First-principles data

[r2SCAN+rVV10] MoS2 in P63/mmc, 2H polytype, in tension along [0001], other stresses relaxed: strain energy (at 1% tensile strain) = 0.2 meV/atom, strain energy (at 2.5% tensile strain) = 1.4 meV/atom, strain energy (at 5% tensile strain) = 4.9 meV/atom, strain energy (at 7.5% tensile strain) = 9.5 meV/atom, strain energy (at 8.8% tensile strain) = 12.0 meV/atom, strain energy (at 10% tensile strain) = 14.5 meV/atom
[r2SCAN] tungsten carbide (WC) in P-6m2, #187, WC prototype, [0001] tensile loading, all other stresses zero (remark: past the first instability in r2SCAN): strain energy (at 15% tensile strain) = 512.2 meV/atom, strain energy (at 17.5% tensile strain) = 663.8 meV/atom, strain energy (at 20% tensile strain) = 824.7 meV/atom, strain energy (at 22.5% tensile strain) = 991.0 meV/atom, strain energy (at 25% tensile strain) = 1159.3 meV/atom, strain energy (at 27.5% tensile strain) = 1327.6 meV/atom
[r2SCAN] CoAl in Pm-3m, in uniaxial strain normal to (100), lateral lattice held (remark: run without spin, though a magnetic state lies lower at the highest stress; past the first instability in r2SCAN): strain energy (at 66% tensile strain) = 1519.4 meV/atom, strain energy (at 69% tensile strain) = 1604.4 meV/atom
[r2SCAN] molybdenum (Mo) in Im-3m, #229, ordered substitutional alloy with Sb occupying 1/16 of the Mo sites, uncharged Mo15Sb ordered cell, symmetry Pm-3m, pulled along [100] under uniaxial stress: strain energy (at 1% tensile strain) = 1.5 meV/atom, strain energy (at 2.5% tensile strain) = 9.5 meV/atom, strain energy (at 5% tensile strain) = 35.8 meV/atom, strain energy (at 7.5% tensile strain) = 75.2 meV/atom, strain energy (at 10% tensile strain) = 124.0 meV/atom, strain energy (at 12.5% tensile strain) = 177.9 meV/atom